First-principles data

We ran SOGGA on RaAs2O6 (P-31m) (+0.8% uniaxial strain along [1-100]) and found that its energy relative to the unstrained structure is 0.423 meV per atom and its applied uniaxial stress (σ > 0 for tension) is 1.386 GPa.

We ran PET-OMat-S (machine-learned potential) on Ti<sub>3</sub>Te<sub>2</sub>Se (R32) and found that its B<sub>0</sub> is 96 GPa.

When Ti<sub>5</sub>WCo<sub>4</sub> (P4/mmm) (at 5 GPa) is calculated with LDA, the density of states within about 0.2 eV of the Fermi energy is 1.027 states/eV per atom.

We ran PBEsol on Ta2NbSe4 (Pm) and found that its calculated bandgap energy is 0.0 eV.

We ran PET-OMat-S (machine-learned potential) on Nb<sub>4</sub>CrMn<sub>3</sub> (P4/mmm) and found that its frequency of the lowest Γ-point optical mode (negative values denote imaginary frequencies) is 70.13 cm⁻¹.

We ran PBEsol on AgMnInTe<sub>3</sub> (Cm) (spins parallel) and found that its cell length a is 14.80 angstrom, its lattice parameter b is 4.518 angstrom, its c-axis length is 6.314 angstrom, its volumetric mass density is 5.739 g/cm^3 and its avg. NN distance r<sub>NN</sub> is 2.695 angstrom.

When V<sub>4</sub>Re<sub>3</sub> (I4/mmm) is calculated with PBEsol, the density of states within about 0.2 eV of the Fermi energy is 0.545 states/eV per atom.

When SrAl<sub>2</sub>ZrO<sub>6</sub> (P4/mmm) is calculated with PBEsol, the cell length a is 3.685 angstrom, the c-axis length is 7.396 angstrom, the volumetric mass density is 5.437 g/cm^3 and the avg. NN distance r<sub>NN</sub> is 1.982 angstrom.

When cubic Laves phase EuRh<sub>2</sub> is calculated with PBEsol, the magnetization M is 2.1 μB per atom.

We ran HSE06+D3 on hexaiodobenzene (C<sub>6</sub>I<sub>6</sub>) (-1.5% biaxial strain in the (001) plane) and found that its calculated bandgap energy is 2.1 eV.

When TiNiCo<sub>2</sub> (P4/mmm) is calculated with SevenNet-l3i5 (machine-learned potential) (remark: doubtful: it relaxed to a cell whose proportions differ from the given one's by over 8%), the G<sub>VRH</sub> is 63.15 GPa, the Young's modulus (Voigt–Reuss–Hill average) is 168.9 GPa, the second-order elastic constant C<sub>11</sub> is 227.1 GPa, the second-order elastic constant C<sub>12</sub> is 136.2 GPa, the second-order elastic constant C<sub>13</sub> is 152.3 GPa and the second-order elastic constant C<sub>33</sub> is 225.7 GPa.

When ordered Sb<sub>2</sub>Se<sub>2</sub>Te<sub>0.5</sub>S<sub>0.5</sub> (C2/m) is calculated with r2SCAN+rVV10 (remark: doubtful: the gap is so narrow that the bands may be crossed or inverted), the calculated smallest valence-to-conduction band gap at the same k-point is 0.113 eV.